According to DFT (r2SCAN), U₄Pd₁₁Ga₂₀ in C2/m has a mean atomic volume of 17.1 Å3/atom.